Computed values

| formula | space group | case | method | remark | result |
|---|---|---|---|---|---|
| tetragonal MnNi2AuN | P4/mmm, #123 | - | HSE06 | - | density of states within about 0.4 eV of the Fermi level 0.144 states/eV per atom; spin polarisation near the Fermi level -14.44 %; highest zone-centre vibration of the computed cell 637.6 cm⁻¹; largest spin moment on one atom 3.715 μB |
| orthorhombic Cr2MoIr6Zn3 | Cmmm, #65 | - | HSE06 | - | density of states within about 0.4 eV of the Fermi level 0.394 states/eV per atom; highest zone-centre vibration of the computed cell 306.3 cm⁻¹; energy of mixing from MoIr2Zn and CrIr2Zn in the P4/mmm structure -2.312 meV/atom |
| tetragonal BaPtSi3 | I4mm, #107 | - | r2SCAN | - | density of states within about 0.4 eV of the Fermi level 0.316 states/eV per atom; highest zone-centre vibration of the computed cell 349.6 cm⁻¹ |
| monoclinic WTlOI4 | C2/m, #12 | - | HSE06 | - | density of states within about 0.4 eV of the Fermi level 0.324 states/eV per atom |
| monoclinic Lu2InSn3O6 | C2/m, #12 | - | r2SCAN+SOC | - | density of states within about 0.4 eV of the Fermi level 0.124 states/eV per atom |
| orthorhombic NbW3Si8 | Pmmm, #47 | - | HSE06 | - | density of states within about 0.4 eV of the Fermi level 0.179 states/eV per atom; shear modulus (Hill average) 185.7 GPa; Young's modulus (Hill average) 437.6 GPa; Poisson's ratio (Hill average) 0.178; longitudinal speed of sound in a polycrystal 7.328 km/s; transverse speed of sound in a polycrystal 4.585 km/s |
| rhombohedral Cd5Sn3Se8 | R-3m, #166 | +3% (0001) biaxial strain | r2SCAN | - | density of states within about 0.4 eV of the Fermi level 0.138 states/eV per atom; energy relative to the unstrained cell 12.40 meV/atom; mean in-plane stress, positive in tension 2.637 GPa |
| IrRhPt10 | I4/mmm | - | r2SCAN+D3(BJ)-ATM+SOC | - | density of states within about 0.4 eV of the Fermi level 1.342 states/eV per atom |
| trigonal TaGeAs | P3212, #153 | - | WC | - | density of states within about 0.4 eV of the Fermi level 0.433 states/eV per atom |
| TaVNbRu | Imma | - | optPBE-vdW | - | density of states within about 0.4 eV of the Fermi level 0.704 states/eV per atom; energy of mixing from Ta2NbRu and V2NbRu in the P4/mmm structure 40.78 meV/atom |
| monoclinic Sr2PdPtAs2 | Pc, #7 | - | SOGGA | - | density of states within about 0.4 eV of the Fermi level 0.408 states/eV per atom |
| TaPdRhAl | I4/mmm | - | rSCAN | - | density of states within about 0.4 eV of the Fermi level 0.411 states/eV per atom |
| tetragonal Ti2AlAg | P4/mmm, #123 | - | LDA | - | density of states within about 0.4 eV of the Fermi level 1.164 states/eV per atom; highest zone-centre vibration of the computed cell 323.7 cm⁻¹ |
| Y2IrAuC | P4/mmm | - | HSE06 | - | density of states within about 0.4 eV of the Fermi level 0.267 states/eV per atom |
| 9R-BaRuO3 | R-3m, #166 | sheared by +3.6% between the [1-100] and [11-20] axes | r2SCAN+SOC | - | density of states within about 0.4 eV of the Fermi level 0.579 states/eV per atom |
| Ti6Zn2Al3In | I4mm | - | PBEsol | - | density of states within about 0.4 eV of the Fermi level 0.883 states/eV per atom; shear modulus (Hill average) 64.19 GPa; Young's modulus (Hill average) 163.2 GPa; highest zone-centre vibration of the computed cell 334.8 cm⁻¹; energy of mixing from Ti3ZnAl2 and Ti3ZnIn2 in the P4/mmm structure 1.796 meV/atom; Poisson's ratio (Hill average) 0.272 |
| tetragonal Zr4FeNi | I422, #97 | - | PBEsol | - | density of states within about 0.4 eV of the Fermi level 1.203 states/eV per atom; highest zone-centre vibration of the computed cell 216.3 cm⁻¹; energy of mixing from Zr2Ni and Zr2Fe in the I4/mcm structure 13.84 meV/atom |
| CrFe2ScN | P4/mmm | - | optB88-vdW | - | density of states within about 0.4 eV of the Fermi level 0.937 states/eV per atom; spin polarisation near the Fermi level -7.81 %; largest spin moment on one atom 1.347 μB |
| orthorhombic AgGaSe2 | Amm2, #38 | - | LDA | - | density of states within about 0.4 eV of the Fermi level 0.232 states/eV per atom |
| orthorhombic NaLi2S9 | Imm2, #44 | - | HSEsol | - | density of states within about 0.4 eV of the Fermi level 0.131 states/eV per atom |
| L12 NbCo3 | Pm-3m | - | PBEsol | - | density of states within about 0.4 eV of the Fermi level 1.070 states/eV per atom; highest zone-centre vibration of the computed cell 282.1 cm⁻¹ |
| TaIr2 | P2/m | - | LDA (VWN) | - | density of states within about 0.4 eV of the Fermi level 0.513 states/eV per atom |
| cubic Ru4Ni3PdP4 | P-43m, #215 | - | BEEF-vdW | doubtful | density of states within about 0.4 eV of the Fermi level 0.564 states/eV per atom |
| monoclinic Ba2MgCdAu4Zn4 | C2/m, #12 | - | vdW-DF3-opt1 | - | density of states within about 0.4 eV of the Fermi level 0.448 states/eV per atom |